Calculated properties

r2SCAN predicts that Nb_Al in magnesium aluminum oxide spinel (Fd-3m) has a closest niobium–oxygen distance, charge state +1 of 2.03 Å, an off-center displacement of Nb (charge state +1) of 0.00 Å, a closest niobium–oxygen distance, charge state 0 of 2.10 Å, an off-center displacement of Nb (charge state 0) of 0.00 Å, a closest niobium–oxygen distance, charge state -1 of 2.20 Å and an off-center displacement of Nb (charge state -1) of 0.01 Å.